{"formula": "ZnGaPS", "sg": "R3m", "case": "temperature: 300, grain: 20", "xc": "DFT-r2SCAN", "lattice thermal conductivity along c at 300 K by the Boltzmann equation in r2SCAN [W/(m K)]": 33.10}
{"formula": "AsCsIn₂Sb", "sg": "Pmmn, #59", "xc": "r2SCAN+rVV10", "magnetic moment [μB per atom]": 0.0}
{"formula": "Mg₃SrZn₂", "sg": "P6/mmm, #191", "xc": "r2SCAN, from the optical spectrum", "plasma energy of the free electrons [eV]": 5.57}
{"formula": "Ho2BeAl2B7", "sg": "Amm2", "xc": "phonons alone in r2SCAN, at 300 K", "mean free path of electrons at 300 K in r2SCAN [nm]": 18.7}
{"formula": "AuK₄O(061) surface", "sg": "Cmcm, #63", "xc": "r2SCAN+rVV10", "remark": "perhaps lowered by a distortion", "surface energy [J/m²]": 0.2}
{"formula": "I₂Sc₄Te₃", "sg": "P3̄m1, #164", "xc": "vdW-DF-cx", "density [g/cm³]": 5.48, "energy above competing phases [meV/atom]": 34, "states at Fermi level [per eV per atom]": 0.61}
{"formula": "CuInSTe", "sg": "I2₁2₁2₁, #24", "xc": "r2SCAN+rVV10", "formation energy [eV per atom]": -0.4}
{"formula": "BaCu₂O₄", "sg": "Cmmm, #65", "case": "temperature: 300", "xc": "DFT-HSE06", "lattice thermal conductivity along c at 300 K by the Boltzmann equation in HSE06 [W/(m K)]": 5.09}